Computed values

crystal, space group, system, theory, remark, result, observed
La2Al3, Cmcm, -, r²SCAN, -, crystal density 4.33 g/cm3; decomposition energy ΔEd (compound minus competing phases) 41 meV atom⁻¹; E_coh 4.20 eV/atom; Fermi-level density of states 0.56 per eV per atom, -
CuGaGeTe4, I-4, -, HSE, -, computed smallest valence-to-conduction band separation at the same k-point 1.26 eV, -
CsNi3Sn5, P4mm, -, r²SCAN, -, formation energy 0.02 eV/atom, -
FeRuO3F2, P-1, -, r²SCAN, -, formation energy -1.66 eV/atom, -
Ag3AuO2, R-3m, -, HSE, -, computed smallest valence-to-conduction band separation at the same k-point 1.63 eV, -
chalcopyrite zinc tin phosphide, -, -, r²SCANh, -, formation energy -0.29 eV/atom, formation enthalpy = -86.6 kJ/mol
inverse spinel NiFe2O4, Imma, transition: Curie, "r²SCAN linear response, Monte Carlo", -, TC from linear-response Jij 831 K, NiFe2O4 (Fd-3m): Curie temperature = 858 K (ferrimagnetic)
LuZnON, P4/nmm, -, HSE, -, computed band gap 1.77 eV, -
CrTeBr, P3m1, -, r²SCAN+rVV10, -, crystal density 5.40 g/cm3; decomposition energy ΔEd (compound minus competing phases) -8 meV atom⁻¹; E_coh 3.32 eV/atom, -
CoSn-type RhPb, -, -, GGA-PBE, -, total magnetic moment per atom 0.00 μB per atom, -
mercury(II) orthoborate, R-3c, -, PBE0, -, total magnetic moment per atom 0.00 μB per atom, -
Sr3MnFeO7, I4mm, -, r²SCAN+U, the magnetic order is undecided, total magnetic moment per atom 0.58 μB per atom, -
TlNi2Se2, I4/mmm, non-spin-polarized, r²SCAN, -, bulk modulus 47 GPa, -
Mn3Rh, Cmcm, -, r²SCAN, -, largest atomic magnetic moment 3.78 μB; net magnetization 0.88 T; magnitude of the spin polarization at the Fermi level 7 %; ferromagnetic stabilization energy relative to the lowest competing magnetic order -242 meV per magnetic atom, "Mn3Rh (Pm-3m): ordered moment = 3.5 μB (for Mn, triangular structure, neutron diffraction)"
tungsten oxytrichloride, P-1, -, "r²SCAN+rVV10, harmonic", -, "lowest zone-center optical phonon frequency from r2SCAN (imaginary modes shown as negative) 39 cm⁻¹; highest Γ-point phonon frequency without LO-TO splitting (r2SCAN) 651 cm⁻¹; min. cell-doubling phonon freq. (r2SCAN, imaginary as negative) 15 cm⁻¹; softest unstable phonon frequency calculated with the r2SCAN functional (negative, or 0 if there is none) 0 cm⁻¹; maximum phonon wavenumber at the r2SCAN level 976 cm⁻¹; average phonon frequency (r2SCAN) 254 cm⁻¹", -
K3MnFeS4, P2_12_12_1, -, r²SCAN+rVV10, -, cell volume per atom 24.9 Å³ per atom, -
WOs2Rh2, Cmcm, -, r²SCAN, -, shear modulus 198 GPa; Young's modulus E 501 GPa, -
anatase TiO2, I41/amd, -, GGA-PBE, -, total magnetic moment per atom 0.00 μB per atom, -
Ca7Co3O10, P1, -, r²SCAN+U, -, total magnetic moment per atom 0.15 μB per atom, -
RbY(SeO3)Cl2, P-1, -, r²SCAN, -, cell volume per atom 24.2 Å³ per atom, -
Mg2Ti2NbN5, I4_1/a, -, r²SCAN, -, cell volume per atom 9.8 Å³ per atom, -
Li3AlGeO5, Cm, -, r²SCAN+rVV10, -, cell volume per atom 8.0 Å³ per atom, -
RbCrO2, R-3m, start: HSE06, spin-polarised G0W0@HSE06, -, onset of empty d states above EC in HSE06-based G0W0 0.00 eV, -
Li2SrCaF6, R32, -, HSE, -, total magnetic moment per atom 0.00 μB per atom, -